First-principles data

With r²SCAN, we obtain for CaFeAl2 [Cmcm, No. 63] a mean atomic volume of 19.5 Å3/atom.

Calculations on NiGe6 [I4/mmm, No. 139] with r²SCAN yield a net spin moment of 0.00 μB/atom.

Calculations on potassium stannate [Pnma, No. 62] with HSE06 yield a calculated energy band gap of 3.96 eV.

With r²SCAN, we obtain for the (112) face of Fe3Co3Ga2 [Pmmm, No. 47] a WF of 4.68 eV.

Calculations on KCrVOS2 [Imma, No. 74] with r²SCAN yield an E(lowest non-altermagnetic order) − E(lowest altermagnetic order) of -0.9 meV per magnetic atom.

With r²SCAN, we obtain for AgNbO4 [P-1, No. 2] a mean atomic volume of 13.7 Å3/atom.

With r²SCAN, we obtain for ScIr2 [P6_3/mmc, No. 194] a bulk modulus K of 234 GPa.

With r²SCAN, we obtain for W4Fe2Ge [I4/mmm, No. 139] (remark: the magnetic order is undecided) a maximum local magnetic moment of 2.80 Bohr magnetons, a saturation magnetic polarisation Js of 0.60 T, an abs(P(EF)) of 16 % and a lowest energy among non-FM spin configurations, referenced to FM of 0.0 meV per magnetic atom.

With r²SCAN, we obtain for Cu2HfO3 [P-1, No. 2] a volumetric mass density of 8.16 g cm⁻³, a decomposition energy ΔEd (compound minus competing phases) of 103 meV/atom and a cohesive energy per atom of 5.83 eV per atom.

With G₀W₀@r2SCAN, before the exciton, we obtain for thorium nitride iodide [Pmmn, No. 59] a one-shot GW bandgap before subtracting the exciton binding energy of 4.51 eV.

With r²SCAN, we obtain for Al4TaNb3O16 [P2] a shear modulus of 124 GPa and a Young's modulus E of 320 GPa.

With r²SCAN, we obtain for ScAu2Zn [Fm-3m, No. 225] a bulk modulus K of 122 GPa.